DFT results

Q: What does PBE give for 3C-SiC [#216]?
A: The energy relative to the P63mc (form 1) phase is 0.37 meV atom⁻¹.

Task: estimate the LDA result for ZnS [P63/mmc].
Answer: energy relative to the P63mc (form 1) phase 206.3 meV atom⁻¹